Within r2SCAN, substitutional indium on an molybdenum site in a-MoN (mean over sites) (remark: not checked against measurements; a learned potential made the glass; some hops end in hardly any well; only 2 sites gave a value; sites were chosen for an easy hop of the host's atom) is found to have a vacancy-assisted diffusion activation energy measured from the Mo self-diffusion value (difference of migration barriers, less the binding to the vacancy) of -2.30 eV.